Calculated properties

* Mg3LaY2Ag3 intermetallic (space group #38): DFT-HSE06 (remark: doubtful: it includes the strain energy of another functional's geometry) E_form -0.29 eV/atom